DFT results

| Crystal | Symmetry | Method | Result |
|---|---|---|---|
| Sc2Pt | Pnma | PBEsol + SOC | superconducting gap parameter Δ 0.13 meV; λ_L 130 nm; superconducting coherence length 160 nm; phonon-enhanced Sommerfeld coefficient 12 mJ/(K² mol of formula units); density of states at the Fermi level for both spins 1.15 per eV per atom; plasma frequency 1.8 eV |
| SrSnV2O8 | C2/c | DFT (r2SCAN) | root-mean-square displacement of strontium atoms along a at 298 K 0.101 Å; root-mean-square displacement of strontium atoms along b at 298 K 0.107 Å; rms displacement of Sr along c at 298 K 0.127 Å; root-mean-square displacement of tin atoms along a at 298 K 0.076 Å; root-mean-square displacement of tin atoms along b at 298 K 0.069 Å; rms displacement of Sn along c at 298 K 0.081 Å |